Simulation summary

compound, symmetry, system, theory, remark, result
gaseous RuI4, -, name: ruthenium tetraiodide, r²SCAN-D4//ωB97X-D3(BJ), "not checked against measurements; a ground state's spin is unsure; probably a little low, as the bonds to iodine come out too short", E(neutral) − E(anion) at the anion's equilibrium geometry 3.74 eV
amorphous Ga2O3, -, "Ga atom (bonded to 4 O; 3.67 Å from the defect) at interstitial H (charge +1; as a hydroxyl; nearest metals Ga at 2.4 Å, Ga at 2.5 Å, Ga at 2.7 Å, Ga at 3.1 Å and Ga at 3.3 Å)", r2SCAN, "such values missed their lab check; a learned potential made the glass; includes a lasting rearrangement of the glass; the sign means little, as η is near 1", gallium-71 quadrupolar coupling C_Q 22.3 MHz; quadrupolar asymmetry 0.98
tellurium–osmium neutral-atom pair in isolation, -, "lowest electronic state found, spin-unrestricted", scalar-relativistic r²SCAN, "spin-contaminated, so the true ground state's may differ", difference between the numbers of majority- and minority-spin electrons at 0.6 Å 0.00
amorphous InGaZnO4 (cooled at 270 K/ps), -, "Zn atom (bonded to 5 O; 2.73 Å from the defect) at interstitial H (charge +1; as a hydroxyl; nearest metals Ga at 2.3 Å, Ga at 2.7 Å, Zn at 2.7 Å, In at 2.8 Å and Zn at 3.0 Å)", r2SCAN, such values missed their lab check; a learned potential made the glass, zinc-67 quadrupolar coupling C_Q 17.5 MHz; quadrupolar asymmetry 0.76
reaction MoCl4* + B* → MoCl3* + BCl* on the Mo(321) surface, -, -, rev-vdW-DF2, "this method missed its lab check; a lower path, on which other bonds change too, may exist; a reactant or product has no intact minimum", activation energy Ea (reference: reactants adsorbed separately) 1.01 eV
2H-MoSe2, -, Sb-for-Mo substitution, G₀W₀@r²SCAN + r²SCAN+rVV10 relaxation energies, not converged with the cell's size; not checked against measurements, acceptor ionization energy (1−/0) 0.46 eV
gas-phase reaction SiI3CH3 → SiI2CH3 + I, -, -, a collision-limit estimate on ωB97M(2)//PBE0-D3(BJ) with Lindemann falloff, not checked against measurements, "log k upper limit (base 10, k in s⁻¹) at 300 °C and 100 Pa N2 -9.8"
Zr3O, P6_322, r2SCAN structure, r²SCAN + Boltzmann transport with a constant relaxation time, this method missed its lab check on Hall coefficients for a constant mean free path; a component's sign depends on the scattering that is assumed; so anisotropic that a polycrystal's value can lie far from the mean, "ordinary RH (B ∥ a, B → 0, 295 K) -0.368 ×10⁻¹⁰ m³/C; normal Hall coefficient at 295 K in a weak magnetic field parallel to c (negative for n-type conduction) 9.81 ×10⁻¹⁰ m³/C; direction-averaged ordinary low-field Hall coefficient RH at 295 K (negative for electrons) 3.02 ×10⁻¹⁰ m³/C"
gas-phase ion-pair formation e⁻ + GaCl2(NMe2) → GaCl(NMe2)⁺ + Cl⁻ + e⁻, -, -, r²SCAN-D4//ωB97X-D3(BJ), not checked against measurements, thermochemical threshold Eth(0 K) 8.06 eV
antiparallel bilayer of GaS on H-MoTe2 in AbA BaaB stacking, -, "sites lettered from the bottom, anions in capitals, strained to a common lattice", optB86b-vdW, not checked against measurements, change in electrostatic potential from the bottom vacuum to the top vacuum 1.5 mV; interlayer shear mode of rigid layers 15.6 1/cm; interlayer breathing mode frequency in the rigid-layer approximation 28.2 1/cm
"Sb-doped Si3Ge (P-4m2, 1.5×10²¹ cm⁻³, 12.5% of Ge sites substituted)", -, "ordered alloy, periodic array of neutral dopants, at the undoped r2SCAN lattice, no spin-orbit coupling", HSE06 on r²SCAN geometries, this method missed its lab check; the sampled k-points may miss some valleys, "m*_opt (undoped host + jellium, same electron concentration) 0.438 mₑ; unscreened ωp of the jellium-compensated pristine host at equal electron concentration 2.18 eV"
gas-phase dissociative electron attachment e⁻ + SiH3(NMe2) → SiH3⁻ + NMe2, -, -, r²SCAN-D4//ωB97X-D3(BJ), not checked against measurements, thermochemical threshold Eth(0 K) 2.17 eV